- ferroelectric o-phase (Pca21) Hf₀.₅Zr₀.₅O₂ (001) layer between two grounded Pt (111) contacts, 8 cation planes thick, ordered alloy, fcc Pt strained to fit the film, abrupt single-domain model, polarization counted from cubic fluorite, polarized from bottom to top, with one O moved from the film's outermost layer into the electrode at the top interface, one per 53 Å², neutral cell, planes counted from the interface that the polarization points away from: r²SCAN+rVV10 (remark: not checked against measurements; the electrode is strained by up to 5.7%) polar cation–anion offset (out of plane, cation plane no. 2) 0.28 Å, polar cation–anion offset (out of plane, cation plane no. 3) 0.29 Å, polar cation–anion offset (out of plane, cation plane no. 4) 0.29 Å, polar cation–anion offset (out of plane, cation plane no. 5) 0.29 Å, polar cation–anion offset (out of plane, cation plane no. 6) 0.30 Å, polar cation–anion offset (out of plane, cation plane no. 7) 0.31 Å
- one excess H2O in molecular or dissociated (2 OH) form in a-InGaZnO₄ generated by melt quenching at 270 K/ps, at a site beside a void where it rests at charge 0 as two hydroxyls, with O bonded to Ga at 1.99 Å, Zn at 2.02 Å, Zn at 2.03 Å, and O bonded to Ga at 2.03 Å, In at 2.26 Å, In at 2.46 Å, Fermi level at the conduction band minimum, against water vapour: HSE06 (relaxed in HSE06) (remark: a learned potential made the glass; not checked against measurements, and a related check on crystals missed; without dispersion; one site in one model) ΔE_f (charge 0) -1.34 eV
- gaseous AsCl2(NEtMe), name: dichloro(ethylmethylamino)arsine: binary-encounter-Bethe (BEB) theory on Hartree-Fock orbitals with an ωB97M-V threshold (remark: not checked against measurements) total ionisation cross section σ_ion for 70 eV electrons 19.4 Å², total ionisation cross section σ_ion for 100 eV electrons 18.8 Å², total ionisation cross section σ_ion for 200 eV electrons 14.8 Å², total ionisation cross section σ_ion for 500 eV electrons 8.54 Å², total ionisation cross section σ_ion for 1000 eV electrons 5.15 Å²
- a bilayer of α-In2Se3-type Ga2Se3 (fourfold side up) on α-In2Se3-type Ga2Se3 (fourfold side down) sliding from AbBcA BcAaB to AbBcA CaBbC stacking, sites lettered from the bottom, anions in capitals: optB86b-vdW (remark: not checked against measurements) lattice parameter fixed to that of the isolated monolayer 3.800 Å
- amorphous In-Ga-Zn oxide (In:Ga:Zn = 5:1:3), O atom (bonded to 2 In and 2 Zn; 3.12 Å from the defect) at an O vacancy holding one H (charge +1; as H on metal; the missing O was bonded to 1 Ga and 2 Zn; nearest metals Ga at 1.8 Å, Zn at 2.0 Å, Zn at 2.3 Å, Zn at 2.9 Å and Zn at 3.2 Å): DFT-r2SCAN (remark: such values missed their lab check; a learned potential made the glass) ¹⁷O quadrupolar coupling constant C_Q -2.70 MHz, quadrupolar asymmetry parameter η_Q 0.75
- gas-phase dissociation SnCl3(StBu)⁺ → SnCl3⁺ + StBu: ωB97M-V//ωB97X-D3(BJ) (remark: not checked against measurements) ΔE_diss(0 K) 2.42 eV
- gas-phase reaction Mo(cyclo[CH2CHCHCHCHCHCH])(CO)2 + SiH3NHSiH3 → MoH(cyclo[CH2CHCHCHCHCHCH])(N(SiH3)2)(CO)2, second reactant: a molecular model of an imide bridge; surface modeled: silicon nitride: ωB97X-D3(BJ) Hirshfeld partial charge on Mo in the reaction product 0.42 e
- hydroxylated (1̄11) surface of monoclinic ZrO₂ with 4.5 bridging OH groups per nm², band of the symmetric Si-C stretch of CH3 bonded to Si (one mode per cell) at the reacting site after the step O-H* + SiMe3(NMe2) → O-SiMe3* + HNMe2, A_cell = 1.3 nm²: r²SCAN+rVV10 (remark: the product may have lower forms) mean bond distance of the stretching bonds 1.867 Å, axial component of the bond's Cartesian interatomic force constant 14.7 eV/Å²
- SiO₂/GaN structure with polar interfaces, Ga atom (bonded to 3 O at 1.81 to 1.90 Å and 1 N at 2.03 Å; 5.4 Å from the defect's centre; 1.2 Å into the amorphous SiO2 from the interface at the N face (000-1) of GaN) at interstitial H (charge +1; 2.4 Å into the amorphous SiO2 from the interface at the N face (000-1) of GaN) in a stack: DFT-HSE06 (remark: one small model of the interface) ground-state IAO charge of Ga 1.16 e
- RuAl (Pm-3m), P migration by the interstitial mechanism: r²SCAN+rVV10 on rescaled r²SCAN geometries (remark: not checked against measurements) classical energy barrier to three-dimensional migration (no ZPE) 0.34 eV, E_m for 3D diffusion (incl. r2SCAN ZPE) 0.31 eV
- lone rhodium adatom on suspended monolayer 1H-MoS₂ with one Mo and three of its coordinating S atoms missing, cut from the upper surface, binding site reached from above the sheet: r²SCAN+rVV10 q_Bader(Rh) 0.04 e, μ_Rh (Hirshfeld) 0.04 Bohr magnetons, N↑ − N↓ 1 Bohr magnetons, shortest Rh–S interatomic distance 2.27 Å, shortest Rh–Mo interatomic distance 2.77 Å
- Cu₂O(100) slab with 5.6 bridge-bonded OH per nm² (native Cu oxide model), bis(ethylcyclopentadienyl)ruthenium adsorbed on a full inhibitor layer of acetylacetone (enol) (bound by Hacac + OH* → C5H7O2* + H2O; 2.8 per nm²), less one molecule per cell,, lateral cell area 1.43 nm², under 10 Pa of gas: transition-state theory on optB88-vdW//r²SCAN+rVV10 (remark: not checked against measurements; with estimated vibrations) log10 of the equilibrium fractional coverage of the molecular (non-dissociated) precursor state at 250 °C, ignoring its reactions -4.5
- Si(100)-(2×1) with the dangling bond of every dimer atom saturated by one F, surface F atom (bonded to Al of the adsorbate; 0.7 Å below the adsorbate-free surface's top heavy atom) beside reacted AlMe2Cl (split into CH3AlClF (with F from the slab, on F) and CH3 (on Si)), coverage 0.85 × 10¹⁴ cm⁻²: r²SCAN on r²SCAN+rVV10 geometries (remark: other products may be lower) atoms-in-molecules (AIM) charge on F in the ground state -0.87 e, QTAIM charge of F in the presence of the core hole, including the hole's charge -0.05 e
- dipolar dissociation (DD) channel e⁻ + SnF₃(OH) → [OH]⁻ + [SnF₃]⁺ + e⁻ (gas phase): B2GP-PLYP-D3(BJ)//ωB97X-D3(BJ) (remark: not checked against measurements) 0 K thermochemical limit for the reaction 12.04 eV
- the gas-phase reaction SiMe(NH2)3 → SiMe(NH2)2 + NH2: r²SCAN-D4//PBE0-D3(BJ) (remark: not checked against measurements) BDE_298 437.6 kJ/mol
- wurtzite ZnO (P63mc), Er on Zn's site, charge +1, no free-carrier scattering, 1e20 defects/cm³, averaged over directions: r²SCAN + T-matrix and Boltzmann transport (remark: this method missed its lab check on dopants that give free carriers; the defect's scattering is probably a little low) lattice thermal conductivity (T = 300 K, boundary mean free path Λ_b = 20 nm) 9.22 W/(m·K), lattice thermal conductivity (T = 300 K, boundary mean free path Λ_b = 100 nm) 15.6 W/(m·K), lattice thermal conductivity (T = 300 K, boundary mean free path Λ_b = 1000 nm) 21.3 W/(m·K)